First-principles data

| compound | system | functional | remark | +1/0 CTL referenced to the VBM of amorphous HfO₂ [eV] | 0/-1 CTL referenced to the VBM of amorphous HfO₂ [eV] |
|---|---|---|---|---|---|
| O_i point defect near the interface of a-HfO₂ on a-SiO₂ | 5.3 Å inside a-HfO₂ from interface 1, coordinated by 2 O (q = +2) or 3 Hf (q = -2) | HISS | one site in one model; a metastable level in HSE06; the defect moves or rebonds away from this site; not converged with the cell's size; the same calculation in HSE06 missed its lab check | 1.41 | 2.94 |